Computed values

gaseous BrCN, name: cyanogen bromide
functional: G0W0@ωB97X-D3(BJ)//ωB97X-D3(BJ)
remark: not checked against measurements
ionisation energy of occupied level 5, counted from the highest, degenerate levels grouped: 27.1 eV
ionisation energy of occupied level 6, counted from the highest, degenerate levels grouped: 29.2 eV